DFT results

orthorhombic AgSSrTe2Y [Cmcm] by HSE06 → theoretical direct gap Eg^dir 2.04 eV, theoretical electronic band gap Eg with SOC included 1.39 eV, theoretical SOC-corrected minimum direct gap 1.85 eV
La2PdSe3 [Pnma] by r2SCAN+rVV10 → theoretical direct gap Eg^dir 0.48 eV
orthorhombic C4H5N3O5 [Cmc2_1] by r2SCAN+rVV10 → theoretical direct gap Eg^dir 2.43 eV
trigonal Cd2H8K3Rb [P-3m1] by HSE06 → theoretical direct gap Eg^dir 4.14 eV, theoretical electronic band gap Eg with SOC included 4.14 eV
Tl2ICl [R3m] by r2SCAN+rVV10 → theoretical direct gap Eg^dir 2.54 eV, theoretical electronic band gap Eg with SOC included 1.98 eV
orthorhombic BaCdPSbSr [Cmc2_1] by HSE06 → theoretical direct gap Eg^dir 1.02 eV, theoretical electronic band gap Eg with SOC included 0.96 eV, theoretical SOC-corrected minimum direct gap 0.96 eV
monoclinic C2KO6Pr [C2/c] by HSE06 (remark: 4f levels left out) → theoretical direct gap Eg^dir 6.02 eV
trigonal O6Sn2Zr [P-31m] by HSE06 → theoretical direct gap Eg^dir 5.02 eV, theoretical electronic band gap Eg with SOC included 5.02 eV, theoretical SOC-corrected minimum direct gap 5.02 eV
orthorhombic BaCdO6Se2 [Pnma] by r²SCAN → theoretical direct gap Eg^dir 3.74 eV
triclinic C15H13IN2OS [P-1] by HSE06 → theoretical direct gap Eg^dir 3.19 eV, theoretical electronic band gap Eg with SOC included 3.03 eV, theoretical SOC-corrected minimum direct gap 3.17 eV
orthorhombic CsCuGd2S4 [Cmcm] by HSE06 → theoretical direct gap Eg^dir 1.97 eV
delta′-O3SiSr [P2_1/c] by HSE06 → theoretical direct gap Eg^dir 6.53 eV, theoretical electronic band gap Eg with SOC included 6.51 eV
monoclinic BeBiCsS3 [P2_1/m] by HSE06 → theoretical direct gap Eg^dir 2.92 eV, theoretical electronic band gap Eg with SOC included 2.02 eV, theoretical SOC-corrected minimum direct gap 2.16 eV
PtCrSnO6 [P42nm] by HSE06 → theoretical direct gap Eg^dir 1.64 eV, theoretical electronic band gap Eg with SOC included 1.57 eV
monoclinic K3Pm2Se6Tm [C2/m] by HSE06 (remark: 4f levels left out) → theoretical direct gap Eg^dir 3.16 eV
rhombohedral Br6CsPb2Tl [R3] by r2SCAN+rVV10 → theoretical direct gap Eg^dir 2.65 eV, theoretical electronic band gap Eg with SOC included 1.48 eV
monoclinic Br3NTbY [C2/m] by HSE06 (remark: 4f levels left out) → theoretical direct gap Eg^dir 3.24 eV
orthorhombic Lu3O7Ta [Pnma] by HSE06 → theoretical direct gap Eg^dir 5.15 eV, theoretical electronic band gap Eg with SOC included 5.11 eV, theoretical SOC-corrected minimum direct gap 5.11 eV
La2SeS2 [Cmc21] by HSE06 → theoretical direct gap Eg^dir 1.68 eV, theoretical electronic band gap Eg with SOC included 1.30 eV
monoclinic Cl7InSn3 [C2/m] by r2SCAN+rVV10 → theoretical direct gap Eg^dir 2.89 eV, theoretical electronic band gap Eg with SOC included 2.56 eV
tetragonal Hg2NaO4Tc [I-4m2] by HSE06 → theoretical direct gap Eg^dir 2.02 eV, theoretical electronic band gap Eg with SOC included 2.03 eV, theoretical SOC-corrected minimum direct gap 2.04 eV
triclinic MgO48P12V8 [P1] by HSE06 → theoretical direct gap Eg^dir 2.10 eV
monoclinic Cl6K3U [P2_1/c] by HSE06 → theoretical direct gap Eg^dir 3.13 eV
triclinic CaI6Sc2 [P-1] by HSE06 → theoretical direct gap Eg^dir 1.01 eV, theoretical electronic band gap Eg with SOC included 0.97 eV
HgGaAlS4 [I-4] by HSE06 → theoretical direct gap Eg^dir 3.00 eV, theoretical electronic band gap Eg with SOC included 2.99 eV, theoretical SOC-corrected minimum direct gap 2.99 eV
rhombohedral La2MnO12Ra2W2 [R-3m] by HSE06 → theoretical direct gap Eg^dir 2.57 eV, theoretical electronic band gap Eg with SOC included 2.53 eV
RbSr2IrO5 [Immm] by HSE06 → theoretical direct gap Eg^dir 1.36 eV
rhombohedral AsBr6KTl2 [R-3] by r2SCAN+rVV10 → theoretical direct gap Eg^dir 3.32 eV, theoretical electronic band gap Eg with SOC included 3.02 eV
C8H12MnN10O2 [Cc] by HSE06 → theoretical direct gap Eg^dir 4.46 eV
tetragonal Br4PtSr [I-4m2] by HSE06 → theoretical direct gap Eg^dir 2.69 eV, theoretical electronic band gap Eg with SOC included 2.49 eV, theoretical SOC-corrected minimum direct gap 2.59 eV
Rb2K2O(NO2)2 [Immm] by HSE06 → theoretical direct gap Eg^dir 1.64 eV, theoretical electronic band gap Eg with SOC included 1.41 eV, theoretical SOC-corrected minimum direct gap 1.64 eV
rhombohedral Ag2Br6CsY [R3] by HSE06 → theoretical direct gap Eg^dir 3.30 eV, theoretical electronic band gap Eg with SOC included 3.16 eV